Simulation summary

formula & symmetry & case & theory & remark & result & lab value \\
\hline
In$_{2}$Te$_{3}$ & Imm2 & - & PBE & - & lattice constant a 4.465 Å; lattice constant b 13.41 Å; lattice constant c 6.387 Å; density 5.318 g/cm³; mean distance to the nearest neighbour 2.808 Å; shortest distance from Te to its first shell of neighbours 2.768 Å & In2Te3 (F-43m): density 5.75 g/cm³ \\
TiMoS$_{3}$Se & P3m1 & - & PBE+D3(BJ) & - & volume 18.3 Å³ per atom & - \\
GdCuSb$_{2}$ & P4/nmm & (100)-plane biaxial strain: -1.5% & PBE & - & density of states within about 0.2 eV of the Fermi level 0.366 states/eV per atom; spin polarisation near the Fermi level -14.98 %; largest spin moment on one atom 6.744 μB; energy relative to the unstrained cell 3.756 meV/atom; mean in-plane stress, positive in tension -1.662 GPa & - \\
ScIn$_{2}$GaN$_{4}$ & Cm & P = 7.5 GPa & PBEsol & - & volume 13.5 Å³ per atom & - \\
Mg$_{3}$ZnO$_{4}$ & C2/m & C2/m ordering, 42% unlike pairs & LDA & - & volume 9.2 Å³ per atom & - \\
Al$_{3}$P$_{2}$As & P3m1 & same cell size and shape as Ga$_{3}$P$_{2}$As & r2SCAN0 & - & calculated band gap 2.89 eV & - \\
VSe$_{2}$ & - & atomically thin sheet & PBEsol & - & magnetic moment 0.12 μB per atom & - \\
Ge$_{3}$Si$_{3}$N$_{8}$ & P-6 & (0001)-plane biaxial strain: -0.75% & HSE06@PBE & - & calculated band gap 4.65 eV & - \\
AuYH$_{4}$ & Cmmm & P = 4.5 GPa & PBE+D3(BJ) & - & density 8.077 g/cm³; mean distance to the nearest neighbour 1.698 Å; mean distance from the Y site to its 6 nearest neighbours 2.189 Å & - \\
SrCaC2O6 & Pmc21 & - & PBE & - & electron effective mass 1.11 electron masses & - \\
LuBiAl2O6 & Fm-3m & - & PBE & - & electron effective mass 0.24 electron masses & - \\
GeSi2 & Cm & +1.5% biaxial strain in the (001) plane, other dimensions held & PBEsol & - & energy relative to the unstrained cell 5.626 meV/atom; mean in-plane stress, positive in tension 2.832 GPa & - \\
CsSnClIBr & P4/mmm & -1.2% [100] uniaxial strain & PET-OMAD-S (machine-learned potential) & - & volume 38.7 Å³ per atom & - \\
Cs$_{2}$SnI$_{6}$ & Fm-3m & +1% [001] uniaxial strain & PBEsol & without LO-TO splitting & highest zone-center phonon 158 cm⁻¹ & - \\
Zr$_{4}$Pt$_{3}$NiGe$_{4}$ & R3m & - & MACE-MPA-0 (machine-learned potential) & - & lowest optical phonon at the zone centre (negative if imaginary) 50.19 cm⁻¹ & - \\
MnAu$_{3}$B$_{2}$C$_{2}$ & P-6m2 & - & MS2 & - & density of states within about 0.2 eV of the Fermi level 0.426 states/eV per atom & - \\